DFT results

According to r2SCAN molecular dynamics, the recoil ejection of C from the surface of 4H-SiC(0001) with one H on each top Si atom (PKA: C, 4 C-Si bonds to the surface, depth 2.10 Å below the highest atom, recoil energy 19.69 eV at polar angle 25° from the outward normal, random unblocked azimuth, 0.98 nm² cell, 0 K, single MD trajectory) has a local magnetic moment in the atomic spheres of the C at 3.64 fs of 0.00 μ_B, a local magnetic moment in the atomic spheres of the C at 7.17 fs of 0.00 μ_B, a local magnetic moment in the atomic spheres of the C at 10.47 fs of 0.22 μ_B, a local magnetic moment in the atomic spheres of the C at 14.91 fs of 0.64 μ_B, a local magnetic moment in the atomic spheres of the C at 20.56 fs of 0.66 μ_B and a local magnetic moment in the atomic spheres of the C at 26.66 fs of 0.78 μ_B.